Calculated properties

When a neutral Al-on-Y antisite (Al_Y) (4-fold site) in tetragonal Y3Al2 [P4/mbm, no. 127] (supercell size: 30 atoms, chemical potential limit: Al-rich) is calculated with mBEEF (remark: doubtful: it includes the strain energy of another functional's geometry), the ΔEf is -0.8 eV.
When a neutral Ba vacancy (V_Ba) in tetragonal Ba2Ag4SnGe3 [P-4m2, no. 115] (supercell size: 30 atoms, reference: pure elements) is calculated with DFT-HSE06 (remark: doubtful: it includes the strain energy of another functional's geometry), the ΔEf is 3.8 eV.
When a neutral Mg vacancy (site 3 of 3) in Mg5Pt3 [P-1] (32-atom cell, Pt-rich) is calculated with DFT-HSE06 (remark: doubtful: it includes the strain energy of another functional's geometry), the ΔEf is 0.8 eV.
When a neutral Sn vacancy (V_Sn) (site 1 of 5) in tetragonal Ca3LaSn12 [P4/mmm, no. 123] (supercell size: 32 atoms, reference: pure elements) is calculated with MACE-MPA-0 (machine-learned potential), the ΔEf is 0.6 eV.
When a neutral Cu vacancy (V_Cu) (next to 4 Ag and 8 Cu) in orthorhombic Ag6Cu5Al [Amm2, no. 38] (supercell size: 36 atoms, reference: pure elements) is calculated with DFT (LDA) (remark: doubtful: it includes the strain energy of another functional's geometry), the ΔEf is 1.2 eV.
We ran DFT-HSE06 on a neutral C-on-Si antisite (C_Si) (site 5 of 7) in rhombohedral Sn2Si7C [R3m, no. 160] (supercell size: 40 atoms, reference: pure elements) (remark: doubtful: it includes the strain energy of another functional's geometry) and found that its ΔEf is 2.2 eV.
We ran TPSS on a neutral Zn-on-Ta antisite (Zn_Ta) in tetragonal TaCu2Zn3 [P4/mmm, no. 123] (supercell size: 24 atoms, reference: pure elements) (remark: doubtful: it includes the strain energy of another functional's geometry) and found that its ΔEf is 0.5 eV.
We ran DFT-PBEsol on a neutral Y vacancy (V_Y) (20-fold site) in rhombohedral Y3Zn2Al7 [R-3m, no. 166] (supercell size: 48 atoms, reference: pure elements) and found that its ΔEf is 2.8 eV.